Simulation summary

We ran HSE06 on the (11-20) surface of AlBN2 (P3m1) (4.3 Å film) and found that its electron affinity is 2.63 eV.